First-principles data

We ran r2SCAN on WAl₂N₄(31̄2̄1) surface (#148) and found that its surface energy is 2.04 J/m^2. We ran r2SCAN+rVV10 on Sn₆As₇P(100) surface (#5) and found that its surface energy is 0.53 J/m^2. When AgY₂KO₄(011̄3) surface (#164) is calculated with r2SCAN, the surface energy is 0.78 J/m^2. We ran r2SCAN+rVV10 on the (100) surface of PH4Br (P4/nmm) and found that its surface energy is 0.24 J/m^2. We ran r2SCAN on aluminum orthoborate(111̄) surface (#15) and found that its surface energy is 1.24 J/m^2. We ran r2SCAN on the (310) surface of Th3P4-type Ti3N4 (I-43d) and found that its surface energy is 1.59 J/m^2. We ran r2SCAN on Ga₂BiO₄(116) surface (#141) and found that its surface energy is 0.78 J/m^2. We ran r2SCAN on the (101) surface of BaCu2Zn9 (I41/amd) and found that its surface energy is 1.03 J/m^2.